HfTi₂N₃ (space group C2/m, No. 12) was studied in r²SCAN, where its shortest Ti nearest-neighbour distance equals 2.070 Å and its longest Ti bond length in the first coordination shell equals 2.278 Å.
zirconium titanate (ZrTiO₄) (space group P2₁, No. 4) was studied in r²SCAN, where its shortest Ti nearest-neighbour distance equals 1.836 Å and its longest Ti bond length in the first coordination shell equals 2.286 Å.